Relaxed structures from a DFT study of these cases:
- a regular Si-Si bond with added H near the interface of SiO2 on Si0.5Ge0.5(001) strained to Si
- a regular Si-Si bond near the interface of SiO2 on Si0.5Ge0.5(001) strained to Si

They can include metastable forms and reference structures, such as a clean host or a free molecule. Learned potentials proposed many of the starting structures, and made any amorphous part.

A periodic cell (Ge44H7O69Si89, charge -1), relaxed in r2SCAN:
209
Lattice="10.8886 0 0 0 10.8886 0 0.5626 0.159 30.5215" pbc="T T T"
O 2.866 8.176 0.106
O 8.381 2.69 0.244
Si 4.406 4.151 0.646
Si 1.69 7.105 0.562
Si 3.933 9.339 0.605
Si 1.308 1.268 0.696
Si 7.507 7.363 0.747
Si 9.147 9.11 0.738
Si 7.291 1.563 0.761
Si 9.439 3.806 0.847
Si 2.8 5.414 1.845
Ge 0.153 8.249 1.949
Ge 5.626 8.253 1.917
Si 2.813 0.011 1.975
Si 8.314 5.519 1.996
Ge 5.739 2.816 2.053
Si 8.297 10.84 2.096
Ge 0.114 2.664 2.167
Ge 4.229 1.401 3.337
Ge 4.215 6.784 3.277
Si 1.547 4.11 3.379
Ge 9.732 6.811 3.411
Si 1.506 9.573 3.408
Ge 9.634 1.284 3.539
Si 7.035 4.181 3.47
Si 6.895 9.576 3.456
Si 2.898 8.198 4.716
Ge 5.554 0.033 4.845
Si 2.912 2.791 4.758
Si 8.344 2.786 4.839
Ge 0.195 5.424 4.834
Ge 5.572 5.465 4.81
Si 8.334 8.227 4.762
Ge 0.169 10.836 4.9
Ge 1.577 1.409 6.185
Ge 6.986 1.417 6.224
Si 4.218 4.106 6.209
Si 9.692 4.091 6.232
Ge 1.597 6.843 6.192
Ge 7.007 6.86 6.178
Si 4.184 9.53 6.187
Si 9.644 9.515 6.245
Ge 0.199 2.77 7.626
Ge 5.615 2.804 7.629
Si 2.904 5.448 7.613
Si 8.335 5.454 7.572
Ge 0.186 8.205 7.614
Ge 5.622 8.243 7.592
Si 2.87 10.883 7.582
Si 8.327 10.897 7.615
Ge 4.207 1.379 8.973
Ge 9.679 1.384 9.026
Si 1.579 4.106 9.018
Si 7.021 4.15 9.004
Ge 4.263 6.83 9.01
Ge 9.681 6.805 8.993
Si 1.564 9.559 9.013
Si 6.994 9.573 9.016
Si 2.921 2.768 10.407
Si 8.366 2.838 10.396
Ge 0.192 5.431 10.403
Ge 5.647 5.448 10.444
Si 2.945 8.245 10.394
Si 8.332 8.193 10.372
Ge 5.597 10.925 10.391
Ge 11.06 10.863 10.432
Ge 6.958 1.493 11.748
Ge 1.601 1.371 11.806
Si 4.258 4.095 11.827
Si 9.701 4.147 11.841
Ge 1.633 6.813 11.759
Si 9.643 9.502 11.78
Si 4.271 9.576 11.824
Ge 7.045 6.834 11.861
Si 8.248 10.914 13.032
Ge 11.064 8.127 13.125
Ge 11.117 2.795 13.173
Si 2.975 5.46 13.209
Ge 5.675 8.271 13.24
Si 2.938 10.887 13.237
Ge 5.634 2.835 13.305
Si 8.386 5.464 13.304
Ge 9.625 1.353 14.374
Si 1.54 9.482 14.49
Si 1.634 4.11 14.575
Ge 4.314 6.858 14.647
Si 7.07 9.649 14.599
Ge 4.264 1.375 14.697
Si 7.04 4.171 14.749
Ge 9.738 6.851 14.727
Si 10.651 10.491 15.558
Si 8.947 8.861 15.772
Si 8.331 2.586 15.938
Si 2.755 8.122 15.958
Si 2.99 2.857 16.064
Ge 11.116 5.317 16.06
Ge 5.619 10.837 16.124
Ge 5.855 5.723 16.177
O 11.093 0.232 17.01
O 2.106 2.05 17.208
Si 10.056 3.494 17.184
Si 4.217 4.476 17.301
Si 3.963 9.55 17.303
Si 7.27 1.073 17.441
Si 1.799 6.477 17.401
Si 0.58 1.675 17.642
O 3.039 5.497 17.834
H 3.058 10.551 17.932
Ge 6.921 7.221 17.98
O 8.247 10.781 17.997
Si 8.553 9.125 18.097
H 9.627 3.92 18.531
O 4.955 3.864 18.622
O 10.095 8.696 18.578
O 6.789 1.974 18.717
O 1.138 6.955 18.811
Si 5.162 8.467 18.962
O 0.486 1.415 19.228
Si 6.262 3.333 19.41
O 7.471 4.412 19.524
Si 10.645 7.471 19.478
H 7.952 8.95 19.489
O 9.569 6.244 19.552
Si 7.957 5.968 19.761
O 5.653 9.824 19.788
O 4.403 7.549 20.101
Si 10.907 1.178 20.732
O 5.747 2.992 20.895
O 9.292 1.044 20.958
O 11.024 8.011 20.967
Si 5.532 10.322 21.316
O 0.664 10.663 21.256
O 7.794 6.266 21.371
O 4.554 0.704 21.481
O 0.531 2.468 21.539
O 3.165 2.896 21.581
Si 4.427 7.608 21.713
Si 4.632 2.282 21.811
O 6.989 10.774 21.836
Si 10.901 9.323 21.897
Si 8.547 0.141 22.091
O 1.503 4.867 22.081
O 2.927 7.223 22.177
O 4.893 9.096 22.18
O 9.324 9.611 22.178
Si 1.73 3.25 22.257
O 5.439 6.549 22.396
Si 6.943 6.062 22.719
Si 2.254 5.991 22.966
O 6.96 4.501 23.175
O 5.144 2.523 23.335
O 0.76 9.051 23.306
O 8.696 0.909 23.509
O 3.457 5.186 23.697
O 1.636 2.751 23.789
O 7.514 6.943 23.965
Si 6.185 3.46 24.143
O 1.279 6.588 24.106
H 2.139 3.207 24.471
Si 0.577 7.988 24.502
O 9.907 7.697 24.704
Si 8.107 1.171 24.977
O 7.197 2.508 24.965
O 5.367 4.34 25.233
Si 3.95 5.098 25.217
Si 8.493 7.178 25.226
O 7.23 10.761 25.435
O 4.077 6.574 25.846
O 2.791 4.197 25.908
O 1.197 8.567 25.867
O 9.361 1.438 25.971
O 8.685 5.769 26.02
O 7.93 8.316 26.246
O 5.424 8.861 26.247
H 2.755 10.53 26.243
Si 6.89 9.543 26.45
O 0.771 2.687 26.721
Si 4.54 7.679 26.933
Si 2.089 9.411 26.917
Si 10.152 2.224 27.134
Si 2.051 3.55 27.183
O 9.337 3.587 27.49
Si 8.962 5.169 27.494
O 3.216 8.395 27.535
O 3.134 2.594 27.904
O 5.269 4.193 27.946
O 6.946 10.186 27.942
O 1.659 4.775 28.147
O 5.41 6.871 28.051
O 1.126 10.001 28.078
O 5.434 1.488 28.238
O 10.197 6.016 28.156
O 10.307 1.17 28.361
O 7.607 5.359 28.352
Si 4.597 2.836 28.545
Si 6.023 5.478 28.616
Si 6.183 0.258 28.995
Si 0.585 5.559 29.056
Si 11.013 10.78 29.077
O 9.922 9.735 29.675
O 1.388 6.773 29.761
H 7.784 7.287 29.836
O 5.096 10.249 29.796
O 7.261 0.935 29.98
O 4.474 3.12 30.135
O 10.903 4.514 30.132
H 2.439 2.315 30.208
O 5.763 5.407 30.22
O 0.915 0.378 30.396

A periodic cell (Ge44H7O69Si89, charge -1), relaxed in r2SCAN:
209
Lattice="10.8886 0 0 0 10.8886 0 0.5626 0.159 30.5215" pbc="T T T"
O 2.86 8.163 0.124
O 8.376 2.668 0.247
Si 4.399 4.144 0.634
Si 1.688 7.088 0.581
Si 3.936 9.322 0.614
Si 1.313 1.253 0.707
Si 9.14 9.105 0.743
Si 7.283 1.542 0.764
Si 9.439 3.787 0.84
Si 7.499 7.355 0.756
Si 2.795 5.396 1.862
Ge 5.616 8.233 1.938
Si 8.306 5.5 1.994
Ge 0.138 8.232 1.962
Si 2.811 10.883 1.99
Ge 5.72 2.799 2.051
Si 8.28 10.822 2.116
Ge 0.099 2.64 2.176
Ge 4.2 6.767 3.303
Ge 4.212 1.39 3.357
Si 1.528 4.09 3.394
Ge 9.707 6.795 3.427
Si 1.49 9.559 3.423
Si 7.017 4.164 3.474
Si 6.874 9.557 3.481
Ge 9.616 1.269 3.561
Si 2.871 8.181 4.74
Si 2.882 2.77 4.786
Ge 5.55 5.439 4.832
Si 8.3 8.196 4.793
Si 8.316 2.769 4.857
Ge 0.166 5.403 4.852
Ge 0.146 10.813 4.927
Ge 5.527 10.902 4.87
Ge 1.545 1.39 6.226
Ge 6.955 1.401 6.249
Si 4.186 4.088 6.236
Ge 1.562 6.825 6.215
Ge 6.968 6.83 6.224
Si 4.149 9.515 6.218
Si 9.658 4.073 6.259
Si 9.607 9.49 6.269
Si 2.862 5.428 7.642
Si 8.294 5.415 7.623
Ge 0.14 8.177 7.645
Ge 5.57 8.22 7.635
Si 2.836 10.861 7.63
Si 8.285 10.871 7.64
Ge 0.153 2.749 7.667
Ge 5.574 2.779 7.66
Ge 4.176 1.362 9.025
Ge 9.641 6.773 9.037
Si 1.501 9.541 9.048
Ge 9.624 1.356 9.064
Si 1.539 4.089 9.056
Si 6.974 4.103 9.062
Ge 4.195 6.814 9.059
Si 6.945 9.556 9.052
Si 2.845 8.217 10.448
Si 8.292 8.18 10.402
Si 2.875 2.752 10.451
Si 8.292 2.759 10.473
Ge 5.594 5.428 10.475
Ge 11.025 5.389 10.459
Ge 5.555 10.897 10.453
Ge 11.014 10.858 10.479
Ge 1.528 6.796 11.846
Si 9.59 9.494 11.822
Ge 1.55 1.368 11.864
Ge 6.914 1.406 11.891
Si 4.213 4.079 11.869
Si 9.648 4.071 11.884
Ge 6.996 6.824 11.876
Si 4.157 9.583 11.851
Si 2.897 5.426 13.249
Ge 10.963 8.147 13.212
Ge 5.573 8.259 13.201
Si 8.232 10.82 13.2
Ge 11.05 2.738 13.273
Si 8.327 5.417 13.292
Si 2.84 10.878 13.322
Ge 5.543 2.793 13.377
Ge 9.61 1.26 14.545
Si 1.566 4.107 14.649
Ge 4.249 6.867 14.624
Si 1.406 9.496 14.587
Si 7.008 4.138 14.748
Ge 9.628 6.806 14.739
Si 6.896 9.554 14.68
Ge 4.121 1.41 14.814
Si 2.781 8.2 15.949
Si 8.376 2.679 15.995
Si 10.919 10.795 15.993
Ge 11.104 5.428 16.082
Ge 5.78 5.688 16.105
Si 8.236 8.222 16.076
Si 2.954 2.989 16.226
Ge 5.578 10.912 16.163
O 1.359 0.727 16.546
H 10.199 1.056 17.203
Si 10.134 3.61 17.218
Si 4.192 4.585 17.345
Si 7.289 1.152 17.416
Si 1.823 6.605 17.371
Si 3.973 9.599 17.362
Si 9.396 9.732 17.372
Si 0.729 1.841 17.63
O 2.201 2.663 17.666
Ge 6.931 7.141 17.757
O 3.055 5.652 17.897
O 8.269 10.819 17.917
H 3.094 10.523 18.126
O 5.004 3.979 18.628
H 9.708 3.975 18.587
O 6.779 1.988 18.731
O 1.108 7.231 18.699
O 9.959 8.957 18.72
Si 5.34 8.525 18.869
O 0.555 1.21 19.133
Si 6.308 3.396 19.373
O 7.549 4.451 19.423
Si 10.634 7.667 19.439
O 9.607 6.399 19.467
Si 8.024 6.005 19.629
O 5.938 9.817 19.722
O 4.75 7.511 20.038
Si 10.994 1.208 20.655
O 9.379 1.107 20.94
O 5.833 3.117 20.883
O 11.059 8.116 20.941
O 7.758 6.317 21.225
Si 5.663 10.386 21.214
O 4.679 0.773 21.296
O 0.627 2.579 21.314
O 0.746 10.751 21.323
O 3.251 2.928 21.546
Si 4.577 7.658 21.642
Si 4.725 2.329 21.742
O 7.072 10.862 21.824
O 1.611 4.946 21.94
Si 10.96 9.405 21.911
O 3.056 7.257 22.025
Si 8.63 0.225 22.081
Si 1.789 3.325 22.125
O 4.956 9.184 22.058
O 9.38 9.681 22.176
O 5.538 6.659 22.47
Si 7.037 6.101 22.659
Si 2.363 6.051 22.846
O 7.02 4.543 23.13
O 5.236 2.518 23.276
O 0.808 9.104 23.312
O 8.762 0.976 23.506
O 3.522 5.225 23.625
O 1.581 2.842 23.653
O 7.725 6.953 23.862
O 1.392 6.648 23.988
Si 6.24 3.492 24.094
H 2.071 3.266 24.363
Si 0.69 8.011 24.485
O 10.047 7.677 24.785
O 7.248 2.557 24.945
Si 8.139 1.206 24.966
O 5.391 4.355 25.175
Si 3.974 5.117 25.159
Si 8.589 7.191 25.205
O 7.244 10.797 25.406
O 2.802 4.22 25.844
O 4.096 6.579 25.823
O 1.363 8.578 25.826
O 9.378 1.435 25.984
O 8.695 5.787 26.026
O 7.979 8.354 26.168
O 5.467 8.847 26.204
H 2.827 10.58 26.347
Si 6.92 9.559 26.407
O 0.8 2.692 26.67
Si 4.588 7.671 26.912
Si 2.164 9.418 26.947
Si 10.193 2.226 27.125
Si 2.077 3.565 27.13
O 9.382 3.592 27.481
Si 8.989 5.17 27.493
O 3.292 8.399 27.56
O 3.161 2.61 27.85
O 5.317 4.169 27.924
O 6.954 10.182 27.912
O 5.466 6.851 28.013
O 1.669 4.77 28.115
O 1.131 9.943 28.081
O 5.428 1.464 28.245
O 10.22 6.021 28.158
O 10.375 1.171 28.35
O 7.642 5.338 28.368
Si 4.612 2.829 28.524
Si 6.054 5.459 28.605
Si 6.191 0.233 28.989
Si 0.602 5.537 29.052
Si 11.039 10.761 29.075
O 9.923 9.748 29.683
O 1.407 6.741 29.773
H 7.762 7.291 29.845
O 5.118 10.213 29.799
O 7.269 0.911 29.976
O 4.462 3.127 30.11
O 10.909 4.484 30.118
H 2.443 2.314 30.227
O 5.759 5.399 30.205
O 0.954 0.347 30.389

A periodic cell (Ge44H7O69Si89, charge -1), relaxed in r2SCAN:
209
Lattice="10.8886 0 0 0 10.8886 0 0.5626 0.159 30.5215" pbc="T T T"
O 2.863 8.169 0.117
O 8.373 2.673 0.251
Si 4.418 4.144 0.63
Si 1.692 7.096 0.583
Si 3.939 9.329 0.605
Si 1.319 1.264 0.699
Si 9.151 9.109 0.744
Si 7.287 1.543 0.772
Si 9.433 3.792 0.849
Si 7.507 7.359 0.755
Si 2.803 5.396 1.849
Ge 5.62 8.238 1.929
Si 8.304 5.505 2
Ge 0.146 8.237 1.967
Si 2.812 10.888 1.983
Ge 5.727 2.801 2.059
Si 8.288 10.824 2.118
Ge 0.098 2.64 2.174
Ge 4.204 6.77 3.293
Ge 4.214 1.391 3.354
Si 1.533 4.091 3.384
Ge 9.712 6.798 3.426
Si 1.497 9.566 3.422
Si 7.02 4.168 3.48
Si 6.878 9.558 3.475
Ge 9.621 1.271 3.562
Si 2.877 8.182 4.733
Si 2.884 2.772 4.779
Ge 0.172 5.401 4.845
Ge 5.551 5.444 4.829
Si 8.303 8.198 4.788
Si 8.32 2.771 4.858
Ge 0.151 10.816 4.926
Ge 5.529 10.902 4.863
Ge 1.55 1.394 6.222
Ge 6.957 1.4 6.243
Si 4.188 4.09 6.229
Ge 1.566 6.826 6.206
Ge 6.972 6.832 6.219
Si 4.154 9.514 6.213
Si 9.665 4.074 6.255
Si 9.61 9.491 6.262
Si 2.865 5.429 7.633
Si 8.299 5.415 7.615
Ge 0.142 8.174 7.635
Ge 5.575 8.22 7.63
Si 2.84 10.861 7.62
Si 8.287 10.87 7.634
Ge 0.157 2.749 7.664
Ge 5.576 2.779 7.651
Ge 4.18 1.36 9.016
Si 1.542 4.094 9.049
Si 6.977 4.102 9.049
Ge 9.644 6.773 9.031
Si 1.503 9.539 9.033
Si 6.952 9.554 9.048
Ge 9.627 1.353 9.056
Ge 4.199 6.813 9.05
Si 2.876 2.749 10.437
Si 2.851 8.222 10.433
Si 8.293 8.173 10.397
Ge 5.563 10.899 10.446
Si 8.298 2.763 10.46
Ge 5.599 5.425 10.463
Ge 11.031 5.394 10.455
Ge 11.009 10.841 10.466
Ge 1.539 1.363 11.835
Ge 1.534 6.811 11.837
Si 9.589 9.482 11.822
Si 4.173 9.572 11.839
Ge 6.929 1.405 11.879
Si 4.215 4.075 11.852
Si 9.646 4.078 11.873
Ge 6.994 6.819 11.871
Ge 11.034 2.72 13.247
Si 2.911 5.439 13.225
Ge 10.952 8.127 13.225
Ge 5.586 8.26 13.205
Si 8.224 10.804 13.193
Si 8.337 5.428 13.29
Si 2.85 10.884 13.281
Ge 5.559 2.797 13.354
Ge 9.627 1.22 14.536
Si 1.559 4.104 14.581
Ge 4.268 6.854 14.625
Si 1.448 9.482 14.554
Si 7.013 4.142 14.735
Si 6.932 9.52 14.695
Ge 4.149 1.383 14.768
Ge 9.594 6.824 14.777
Si 10.925 10.682 15.938
Si 8.331 2.614 15.959
Ge 11.082 5.369 16.048
Si 2.77 8.162 15.95
Si 3.023 3.038 16.093
Ge 5.847 5.728 16.117
Ge 5.561 10.868 16.138
Si 8.358 8.359 16.157
O 1.07 0.816 16.725
Si 10.048 3.569 17.201
Si 4.224 4.614 17.284
Si 7.225 1.126 17.414
Si 1.783 6.553 17.354
Si 3.987 9.54 17.359
O 2.317 2.735 17.581
Si 0.848 2.055 17.739
Si 9.562 9.856 17.684
O 3.051 5.632 17.839
Ge 7.038 7.156 17.759
O 8.229 10.849 17.93
H 3.092 10.467 18.108
H 9.601 3.975 18.541
O 4.942 3.955 18.589
H 10.47 10.633 18.59
O 6.684 1.961 18.715
O 1.067 7.115 18.706
O 9.667 8.515 18.701
Si 5.378 8.473 18.872
O 0.619 1.649 19.278
Si 6.218 3.362 19.367
O 7.469 4.394 19.446
Si 10.574 7.444 19.478
O 9.651 6.103 19.612
Si 8.022 5.917 19.655
O 5.917 9.788 19.731
O 4.771 7.455 20.03
Si 10.94 1.237 20.714
O 9.319 1.097 20.917
O 5.71 3.094 20.866
O 11.03 8.014 20.934
O 0.682 10.683 21.149
O 7.7 6.306 21.221
Si 5.62 10.345 21.221
O 4.63 0.727 21.308
O 3.154 2.836 21.607
Si 4.551 7.603 21.628
O 0.513 2.45 21.66
Si 4.651 2.28 21.761
Si 10.919 9.358 21.82
O 7.023 10.834 21.845
O 1.546 4.865 22.049
O 3.028 7.17 21.97
O 4.902 9.137 22.046
Si 8.59 0.188 22.056
O 9.341 9.642 22.092
Si 1.744 3.251 22.297
O 5.505 6.636 22.5
Si 7.008 6.08 22.664
Si 2.334 6.016 22.864
O 6.995 4.514 23.11
O 0.778 9.126 23.234
O 5.207 2.487 23.277
O 8.771 0.91 23.493
O 3.503 5.212 23.651
O 1.672 2.817 23.848
O 7.713 6.928 23.86
O 1.393 6.689 23.987
Si 6.226 3.46 24.078
Si 0.676 8.062 24.436
H 2.17 3.306 24.509
O 10.033 7.721 24.747
Si 8.159 1.189 24.95
O 7.253 2.528 24.906
O 5.392 4.326 25.171
Si 3.994 5.12 25.173
Si 8.595 7.191 25.187
O 7.27 10.789 25.425
O 4.15 6.591 25.803
O 1.353 8.664 25.76
O 9.406 1.457 25.95
O 2.823 4.259 25.905
O 8.74 5.788 26.003
O 7.971 8.331 26.169
O 5.467 8.871 26.234
Si 6.936 9.554 26.423
H 2.856 10.608 26.367
O 0.811 2.713 26.711
Si 4.588 7.682 26.914
Si 2.161 9.442 26.92
Si 10.195 2.235 27.119
Si 2.095 3.574 27.172
O 9.371 3.593 27.477
Si 9.002 5.177 27.478
O 3.26 8.386 27.524
O 3.182 2.602 27.863
O 5.332 4.176 27.923
O 6.985 10.175 27.929
O 5.446 6.862 28.032
O 10.239 6.016 28.145
O 1.119 9.949 28.056
O 5.46 1.466 28.232
O 1.699 4.767 28.175
O 10.351 1.166 28.335
O 7.647 5.372 28.337
Si 4.639 2.827 28.521
Si 6.062 5.471 28.601
Si 6.207 0.232 28.988
Si 0.605 5.545 29.067
Si 11.039 10.768 29.059
O 9.936 9.752 29.687
O 1.393 6.762 29.783
H 7.778 7.288 29.843
O 5.117 10.219 29.788
O 7.272 0.907 29.989
O 4.498 3.117 30.109
O 10.895 4.502 30.131
H 2.462 2.344 30.245
O 5.785 5.395 30.204
O 0.972 0.37 30.356

A periodic cell (Ge44H7O69Si89, net moment 1 μB), relaxed in r2SCAN:
209
Lattice="10.8886 0 0 0 10.8886 0 0.5626 0.159 30.5215" pbc="T T T"
O 2.858 8.164 0.131
O 8.373 2.671 0.25
Si 4.395 4.147 0.627
Si 1.686 7.088 0.58
Si 3.933 9.324 0.616
Si 1.311 1.249 0.704
Si 9.136 9.106 0.741
Si 7.28 1.543 0.76
Si 9.439 3.788 0.837
Si 7.494 7.354 0.755
Si 2.794 5.398 1.862
Ge 5.614 8.234 1.938
Ge 5.716 2.801 2.046
Si 8.304 5.501 1.994
Ge 0.134 8.234 1.96
Si 2.807 10.884 1.993
Si 8.276 10.824 2.115
Ge 0.099 2.64 2.174
Ge 4.197 6.77 3.301
Ge 4.21 1.394 3.355
Si 1.526 4.091 3.392
Ge 9.705 6.798 3.426
Si 1.484 9.561 3.423
Si 7.013 4.165 3.47
Si 6.871 9.559 3.48
Ge 9.614 1.271 3.557
Si 2.868 8.183 4.739
Si 2.88 2.773 4.786
Ge 0.164 5.404 4.85
Ge 5.547 5.441 4.828
Si 8.297 8.199 4.793
Si 8.313 2.772 4.854
Ge 0.14 10.816 4.927
Ge 5.523 10.905 4.867
Ge 1.542 1.392 6.224
Ge 6.953 1.403 6.245
Si 4.184 4.094 6.234
Ge 1.559 6.827 6.213
Ge 6.964 6.831 6.22
Si 4.146 9.519 6.215
Si 9.656 4.075 6.256
Si 9.602 9.494 6.27
Si 2.859 5.433 7.643
Si 8.291 5.416 7.619
Ge 5.566 8.222 7.632
Ge 11.027 8.18 7.641
Si 2.833 10.864 7.629
Si 8.278 10.875 7.644
Ge 0.151 2.752 7.666
Ge 5.574 2.783 7.655
Ge 4.175 1.369 9.018
Ge 9.636 6.778 9.03
Si 1.499 9.542 9.046
Ge 9.624 1.357 9.063
Si 1.536 4.095 9.055
Si 6.973 4.105 9.058
Ge 4.195 6.819 9.06
Si 6.935 9.557 9.054
Si 2.876 2.757 10.446
Si 8.284 8.177 10.397
Si 8.294 2.763 10.471
Ge 5.592 5.429 10.476
Ge 11.021 5.401 10.457
Si 2.844 8.224 10.453
Ge 5.542 10.903 10.459
Ge 11.01 10.853 10.481
Ge 1.534 6.798 11.848
Si 9.586 9.481 11.818
Ge 1.553 1.367 11.852
Ge 6.914 1.41 11.884
Si 4.213 4.08 11.869
Si 9.647 4.081 11.877
Ge 6.994 6.824 11.877
Si 4.151 9.586 11.864
Ge 10.949 8.13 13.223
Ge 5.573 8.263 13.209
Si 8.227 10.809 13.188
Ge 11.067 2.755 13.258
Si 2.902 5.432 13.254
Si 8.324 5.416 13.296
Si 2.828 10.894 13.342
Ge 5.547 2.795 13.374
Ge 9.608 1.28 14.496
Ge 4.243 6.878 14.63
Si 1.402 9.475 14.583
Si 1.582 4.104 14.654
Si 6.903 9.555 14.684
Ge 4.144 1.407 14.819
Si 6.997 4.147 14.751
Ge 9.636 6.771 14.762
Si 8.347 2.648 15.977
Si 2.761 8.192 15.975
Si 10.892 10.817 15.997
Ge 11.106 5.378 16.124
Ge 5.796 5.723 16.115
Si 8.251 8.219 16.073
Si 3.005 3.012 16.217
Ge 5.57 10.89 16.176
O 1.356 0.716 16.559
H 10.12 0.992 17.043
Si 10.107 3.528 17.219
Si 7.272 1.131 17.43
Si 4.221 4.61 17.365
Si 1.818 6.586 17.402
Si 3.965 9.585 17.381
Si 9.383 9.721 17.42
Si 0.822 1.847 17.645
O 2.256 2.666 17.675
Ge 6.955 7.158 17.783
O 3.064 5.65 17.918
O 8.267 10.814 17.953
H 3.096 10.516 18.149
H 9.739 3.837 18.62
O 5.023 3.986 18.638
O 6.782 1.991 18.728
O 1.116 7.229 18.723
O 9.961 8.941 18.743
Si 5.347 8.53 18.887
O 0.484 1.155 19.074
Si 6.326 3.398 19.385
O 7.575 4.446 19.405
O 9.623 6.378 19.472
Si 10.643 7.653 19.472
Si 8.04 5.996 19.649
O 5.932 9.835 19.719
O 4.771 7.508 20.046
Si 10.997 1.201 20.634
O 5.865 3.119 20.893
O 9.392 1.129 20.952
O 11.057 8.111 20.966
O 0.688 2.583 21.207
O 7.764 6.305 21.235
Si 5.668 10.397 21.22
O 4.687 0.785 21.297
O 0.756 10.747 21.291
O 3.282 2.957 21.53
Si 4.587 7.66 21.653
Si 4.744 2.339 21.751
O 7.084 10.871 21.81
O 1.618 4.958 21.91
Si 10.97 9.416 21.923
O 3.062 7.265 22.018
Si 8.636 0.244 22.093
Si 1.806 3.337 22.083
O 4.966 9.189 22.056
O 9.392 9.704 22.18
O 5.546 6.661 22.476
Si 7.043 6.099 22.678
Si 2.36 6.058 22.835
O 7.024 4.543 23.145
O 5.245 2.52 23.284
O 0.822 9.128 23.32
O 8.752 0.997 23.514
O 1.553 2.83 23.594
O 3.511 5.23 23.618
O 7.734 6.961 23.866
O 1.376 6.658 23.962
Si 6.24 3.497 24.113
H 2.015 3.245 24.329
Si 0.694 8.023 24.486
O 10.047 7.701 24.78
Si 8.131 1.21 24.982
O 7.242 2.563 24.968
O 5.378 4.365 25.176
Si 3.956 5.119 25.157
Si 8.598 7.201 25.212
O 7.238 10.796 25.404
O 2.783 4.213 25.827
O 4.074 6.58 25.824
O 1.376 8.571 25.827
O 9.372 1.43 25.996
O 8.71 5.794 26.025
O 7.98 8.357 26.175
O 5.465 8.839 26.195
H 2.822 10.586 26.348
Si 6.914 9.557 26.408
O 0.795 2.686 26.663
Si 4.582 7.67 26.91
Si 2.166 9.421 26.951
Si 10.19 2.226 27.131
Si 2.07 3.563 27.122
O 9.384 3.596 27.484
Si 8.991 5.174 27.495
O 3.295 8.408 27.567
O 3.156 2.613 27.844
O 5.314 4.169 27.923
O 6.942 10.181 27.912
O 5.461 6.849 28.008
O 1.662 4.769 28.107
O 1.125 9.941 28.08
O 5.422 1.465 28.247
O 10.216 6.025 28.167
O 10.376 1.176 28.36
O 7.639 5.341 28.362
Si 4.605 2.831 28.521
Si 6.051 5.459 28.6
Si 6.185 0.235 28.988
Si 0.603 5.537 29.05
Si 11.037 10.761 29.076
O 9.918 9.748 29.685
O 1.411 6.738 29.773
H 7.755 7.285 29.846
O 5.114 10.218 29.806
O 7.267 0.911 29.974
O 4.452 3.131 30.108
O 10.914 4.484 30.122
H 2.439 2.308 30.222
O 5.758 5.4 30.202
O 0.952 0.338 30.395
